At the r2SCAN shifted to the HSE06 gap level, trirutile-type lithium hexafluorogermanate shows a static index of refraction (electronic only) of 1.42, a high-frequency dielectric constant ε_∞ of 2.01, a refractive index at 589 nm of 1.42, a Δn(λ → ∞) of 0.015, a 589 nm birefringence of 0.016 and an Abbe coefficient of 120.
At the r2SCAN+rVV10 shifted to the HSE06 gap level, Se4Sn2U (space group Pbam, no. 55) shows a static index of refraction (electronic only) of 2.86, a high-frequency dielectric constant ε_∞ of 8.17, a refractive index at 589 nm of 3.25, a Δn(λ → ∞) of 0.191, a 589 nm birefringence of 0.403 and a photon energy hν at the 1 per micron onset of direct absorption of 1.77 eV.
According to r2SCAN+rVV10 shifted to the HSE06 gap, C20H18B2N2O12 (space group P-1, no. 2) has a static index of refraction (electronic only) of 1.75, a high-frequency dielectric constant ε_∞ of 3.07, a refractive index at 589 nm of 1.80, a Δn(λ → ∞) of 0.427, a 589 nm birefringence of 0.474 and an Abbe coefficient of 23.
According to r2SCAN+rVV10 shifted to the HSE06 gap, AsCdCsS3 (space group P21/c, no. 14) has a static index of refraction (electronic only) of 2.18, a high-frequency dielectric constant ε_∞ of 4.75, a refractive index at 589 nm of 2.29, a Δn(λ → ∞) of 0.163, a 589 nm birefringence of 0.201 and an Abbe coefficient of 15.